- Ni$_{0.57}$Zr$_{0.35}$Si$_{0.08}$ amorphous alloy: r2SCAN (remark: a learned potential made the glass; the density missed its lab check) mean coordination by solid-angle shells 11.823, mean bond length by solid-angle shells 2.773 Å
- Zr$_{0.59}$Al$_{0.18}$B$_{0.23}$ amorphous alloy: r2SCAN (remark: a learned potential made the glass; the density missed its lab check) mean coordination by solid-angle shells 11.597, mean bond length by solid-angle shells 2.929 Å
- amorphous Zr63Ti27Al10: r2SCAN (remark: a learned potential made the glass; the density missed its lab check) mean coordination by solid-angle shells 12.050, mean bond length by solid-angle shells 3.126 Å
- Zr$_{0.53}$Ni$_{0.47}$ amorphous alloy: r2SCAN (remark: a learned potential made the glass; the density missed its lab check) mean coordination by solid-angle shells 12.157, mean bond length by solid-angle shells 2.891 Å
- Fe$_{0.76}$Zr$_{0.09}$B$_{0.15}$ amorphous alloy: r2SCAN (remark: a learned potential made the glass; the density missed its lab check) mean coordination by solid-angle shells 12.155, mean bond length by solid-angle shells 2.563 Å
- amorphous Co86Zr14: r2SCAN (remark: a learned potential made the glass; the density missed its lab check) mean coordination by solid-angle shells 12.495, mean bond length by solid-angle shells 2.604 Å
- amorphous Co74B13Hf13: r2SCAN (remark: a learned potential made the glass; the density missed its lab check) mean coordination by solid-angle shells 12.175, mean bond length by solid-angle shells 2.52 Å
- amorphous Ti50Zr31B19: r2SCAN (remark: a learned potential made the glass; the density missed its lab check) mean coordination by solid-angle shells 11.710, mean bond length by solid-angle shells 2.86 Å
- Fe$_{0.61}$Ti$_{0.09}$B$_{0.07}$P$_{0.23}$ amorphous alloy: r2SCAN (remark: a learned potential made the glass; the density missed its lab check) mean coordination by solid-angle shells 11.655, mean bond length by solid-angle shells 2.539 Å
- Fe$_{0.68}$Ga$_{0.12}$Zr$_{0.06}$B$_{0.14}$ amorphous alloy: r2SCAN (remark: a learned potential made the glass; the density missed its lab check) mean coordination by solid-angle shells 12.120, mean bond length by solid-angle shells 2.557 Å
- Co$_{0.76}$Zr$_{0.07}$P$_{0.17}$ amorphous alloy: r2SCAN (remark: a learned potential made the glass; the density missed its lab check) mean coordination by solid-angle shells 12.033, mean bond length by solid-angle shells 2.535 Å
- Fe$_{0.57}$Ta$_{0.2}$B$_{0.23}$ amorphous alloy: r2SCAN (remark: a learned potential made the glass; the density missed its lab check) mean coordination by solid-angle shells 11.930, mean bond length by solid-angle shells 2.535 Å
- amorphous Co70Al19Hf6B5: r2SCAN (remark: a learned potential made the glass; the density missed its lab check) mean coordination by solid-angle shells 12.420, mean bond length by solid-angle shells 2.553 Å
- amorphous Co69B18Zr13: r2SCAN (remark: a learned potential made the glass; the density missed its lab check) mean coordination by solid-angle shells 12.030, mean bond length by solid-angle shells 2.517 Å
- amorphous Co61B23P10Sc6: r2SCAN (remark: a learned potential made the glass; the density missed its lab check) mean coordination by solid-angle shells 11.515, mean bond length by solid-angle shells 2.408 Å
- Ta$_{0.38}$Ni$_{0.26}$W$_{0.14}$B$_{0.22}$ amorphous alloy: r2SCAN (remark: a learned potential made the glass; the density missed its lab check) mean coordination by solid-angle shells 11.657, mean bond length by solid-angle shells 2.683 Å
- Co$_{0.71}$Ta$_{0.06}$B$_{0.23}$ amorphous alloy: r2SCAN (remark: a learned potential made the glass; the density missed its lab check) mean coordination by solid-angle shells 12.110, mean bond length by solid-angle shells 2.413 Å
- Co$_{0.55}$Ta$_{0.1}$Si$_{0.19}$B$_{0.16}$ amorphous alloy: r2SCAN (remark: a learned potential made the glass; the density missed its lab check) mean coordination by solid-angle shells 11.645, mean bond length by solid-angle shells 2.46 Å
- Co$_{0.63}$Hf$_{0.17}$B$_{0.2}$ amorphous alloy: r2SCAN (remark: a learned potential made the glass; the density missed its lab check) mean coordination by solid-angle shells 11.880, mean bond length by solid-angle shells 2.509 Å
- Co$_{0.59}$Ta$_{0.11}$B$_{0.3}$ amorphous alloy: r2SCAN (remark: a learned potential made the glass; the density missed its lab check) mean coordination by solid-angle shells 11.820, mean bond length by solid-angle shells 2.404 Å
- Fe$_{0.55}$Ta$_{0.1}$B$_{0.35}$ amorphous alloy: r2SCAN (remark: a learned potential made the glass; the density missed its lab check) mean coordination by solid-angle shells 11.555, mean bond length by solid-angle shells 2.421 Å
- amorphous Zr29La28Mg28W15: r2SCAN (remark: a learned potential made the glass; the density missed its lab check) mean coordination by solid-angle shells 12.157, mean bond length by solid-angle shells 3.326 Å
- a-Zr$_{0.51}$Si$_{0.29}$P$_{0.2}$: r2SCAN (remark: a learned potential made the glass; the density missed its lab check) mean coordination by solid-angle shells 10.667, mean bond length by solid-angle shells 2.95 Å
- Fe$_{0.72}$Zr$_{0.13}$Co$_{0.06}$P$_{0.09}$ amorphous alloy: r2SCAN (remark: a learned potential made the glass; the density missed its lab check) mean coordination by solid-angle shells 12.346, mean bond length by solid-angle shells 2.659 Å
- Mo$_{0.44}$Zn$_{0.18}$Al$_{0.12}$B$_{0.26}$ amorphous alloy: r2SCAN (remark: a learned potential made the glass; the density missed its lab check) mean coordination by solid-angle shells 11.550, mean bond length by solid-angle shells 2.621 Å
- Co$_{0.61}$Hf$_{0.09}$Fe$_{0.05}$B$_{0.25}$ amorphous alloy: r2SCAN (remark: a learned potential made the glass; the density missed its lab check) mean coordination by solid-angle shells 11.845, mean bond length by solid-angle shells 2.439 Å
- amorphous Ni76P14Ta10: r2SCAN (remark: a learned potential made the glass; the density missed its lab check) mean coordination by solid-angle shells 11.927, mean bond length by solid-angle shells 2.507 Å
- amorphous Co74Fe15Hf11: r2SCAN (remark: a learned potential made the glass; the density missed its lab check) mean coordination by solid-angle shells 12.610, mean bond length by solid-angle shells 2.586 Å
- Fe$_{0.72}$Ta$_{0.08}$B$_{0.2}$ amorphous alloy: r2SCAN (remark: a learned potential made the glass; the density missed its lab check) mean coordination by solid-angle shells 12.210, mean bond length by solid-angle shells 2.504 Å
- amorphous Co73B22Zr5: r2SCAN (remark: a learned potential made the glass; the density missed its lab check) mean coordination by solid-angle shells 11.975, mean bond length by solid-angle shells 2.427 Å
- Fe$_{0.6}$Ta$_{0.05}$B$_{0.29}$C$_{0.06}$ amorphous alloy: r2SCAN (remark: a learned potential made the glass; the density missed its lab check) mean coordination by solid-angle shells 11.470, mean bond length by solid-angle shells 2.40 Å